Computed values

When CrMn3S6 (R-3) is calculated with HSE06, the density of states within about 0.4 eV of the Fermi level is 0.274 states/eV per atom, the spin polarisation near the Fermi level is 94.63 % and the largest spin moment on one atom is 3.852 μB.
We ran r²SCAN on orthorhombic Nb$_{11}$ReAl$_4$ (Immm, no. 71) (short dopant–dopant distance) and found that its density of states within about 0.4 eV of the Fermi level is 1.044 states/eV per atom and its interaction energy of the pair (negative for attraction) is -0.018 eV.
When orthorhombic Zr$_3$Co (Cmcm, no. 63) is calculated with r²SCAN, the density of states within about 0.4 eV of the Fermi level is 1.139 states/eV per atom.
We ran LDA on P substituting for As in Sc10Sb3As3 (P-62m) (1 in 6) and found that its density of states within about 0.4 eV of the Fermi level is 0.829 states/eV per atom.
We ran WC on a neutral Zr-on-W antisite in ZrTiW2Si8 (C222) (24-atom cell) and found that its density of states within about 0.4 eV of the Fermi level is 0.315 states/eV per atom.
When Ag3Cu2 (R-3m) is calculated with r²SCAN+rVV10, the density of states within about 0.4 eV of the Fermi level is 0.271 states/eV per atom.
When niobium incorporated on the scandium sublattice (12-fold site) in monoclinic Sc$_3$Zn$_9$Al$_2$ (C2/m, no. 12) (1 in every 6 substituted) is calculated with r²SCAN, the density of states within about 0.4 eV of the Fermi level is 0.423 states/eV per atom.
We ran r²SCAN+SOC on zinc incorporated on the silicon sublattice (site 1 of 2) in orthorhombic CaLaAgSi$_3$ (Fmmm, no. 69) (1 in every 12 substituted) and found that its density of states within about 0.4 eV of the Fermi level is 0.336 states/eV per atom.
We ran r²SCAN on calcium incorporated on the magnesium sublattice (next to 3 Ag, 4 Au, 6 Mg and 1 Rh) in rhombohedral Mg$_4$RhAu$_2$Ag (R$\bar{3}$m, no. 166) (1 in every 16 substituted) and found that its density of states within about 0.4 eV of the Fermi level is 0.329 states/eV per atom.
When CaPt2AuO6 (C2/m) is calculated with r²SCAN, the density of states within about 0.4 eV of the Fermi level is 0.259 states/eV per atom.
When niobium incorporated on the tantalum sublattice in monoclinic ScTa$_2$Fe$_9$ (C2/m, no. 12) (1 in every 6 substituted) is calculated with PBEsol, the density of states within about 0.4 eV of the Fermi level is 1.170 states/eV per atom, the spin polarisation near the Fermi level is -9.66 %, the net spin moment of the cell is 33.41 μB and the largest spin moment on one atom is 1.751 μB.
We ran LDA on a sheet of Ta2Te3 (remark: doubtful) and found that its density of states within about 0.4 eV of the Fermi level is 0.420 states/eV per atom.